First-principles data

| compound | symmetry | system | functional | remark | result |
|---|---|---|---|---|---|
| Si2GeSn | P3m1 | -3% biaxial strain in the (0001) plane | DFT (r2SCAN) | - | average DOS within approximately ±0.2 eV of the Fermi level 0.233 states/eV per atom; E_strain 16.95 meV atom⁻¹; average in-plane stress (σ_xx + σ_yy)/2 (tensile > 0) -3.934 GPa |
| SiSbCl | P3m1 | - | rev-vdW-DF2 | doubtful | average DOS within approximately ±0.2 eV of the Fermi level 0.243 states/eV per atom |
| Ti5CN4 | R-3m | +1% biaxial strain in the (0001) plane | DFT-PBEsol | - | average DOS within approximately ±0.2 eV of the Fermi level 0.382 states/eV per atom; E_strain 3.352 meV atom⁻¹; average in-plane stress (σ_xx + σ_yy)/2 (tensile > 0) 5.730 GPa |
| TiWAl2 | Pmmm | +2.25% shear strain between [001] and [010] | DFT-PBE | - | average DOS within approximately ±0.2 eV of the Fermi level 0.518 states/eV per atom; average v_F 4.229 10⁵ m/s |
| RuAs | Pnma | -1% uniaxial strain along [001] | DFT (LDA) | - | average DOS within approximately ±0.2 eV of the Fermi level 0.794 states/eV per atom |
| Pd2AuBi | Fm-3m | - | RPBE | - | average DOS within approximately ±0.2 eV of the Fermi level 0.344 states/eV per atom; average v_F 8.331 10⁵ m/s |
| Hf4ZnSn | C2/m | +1.5% biaxial strain in the (001) plane | revPBE | - | average DOS within approximately ±0.2 eV of the Fermi level 0.449 states/eV per atom; E_strain 4.542 meV atom⁻¹; average in-plane stress (σ_xx + σ_yy)/2 (tensile > 0) 2.447 GPa |
| hcp Hf | P63/mmc | at 4.5 GPa | DFT-PBEsol | - | average DOS within approximately ±0.2 eV of the Fermi level 0.780 states/eV per atom; average v_F 3.516 10⁵ m/s; intraband plasma frequency ω_p (isotropic average) 4.361 eV; Drude plasma frequency for light polarized in the basal plane 4.249 eV; unscreened plasma frequency along c 4.578 eV; (ρλ)_avg over directions 13.25 10⁻¹⁶ Ω m² |
| rock-salt ScN | Fm-3m | - | AM05 | - | average DOS within approximately ±0.2 eV of the Fermi level 0.029 states/eV per atom |
| CoNiPAs | Pmm2 | at 4 GPa | DFT (r2SCAN) | - | average DOS within approximately ±0.2 eV of the Fermi level 0.550 states/eV per atom |
| Mg2Co3Ni3C2 | P-4m2 | - | DFT-PBEsol | - | average DOS within approximately ±0.2 eV of the Fermi level 0.587 states/eV per atom |
| Ag2CuSn | Pmm2 | +2% biaxial strain in the (001) plane, other dimensions held | DFT-PBE | doubtful: the k-mesh, or the interpolation on it, may be too coarse | average DOS within approximately ±0.2 eV of the Fermi level 0.275 states/eV per atom |
| Co3Cu | Cmmm | - | DFT-PBEsol | - | average DOS within approximately ±0.2 eV of the Fermi level 1.123 states/eV per atom; spin polarization P close to the Fermi level -71.34 %; largest local spin magnetic moment μ_spin 1.610 μB |
| VSnPtSe6 | P3m1 | - | DFT-PBE | - | average DOS within approximately ±0.2 eV of the Fermi level 0.355 states/eV per atom; spin polarization P close to the Fermi level 70.34 %; largest local spin magnetic moment μ_spin 1.947 μB |
| Ir2Cu | I4/mcm | - | DFT (LDA) | - | average DOS within approximately ±0.2 eV of the Fermi level 1.496 states/eV per atom |
| ZrPtGe2 | Pmc21 | on the lattice of ZrNiGe2 | DFT-PBEsol | - | average DOS within approximately ±0.2 eV of the Fermi level 0.482 states/eV per atom |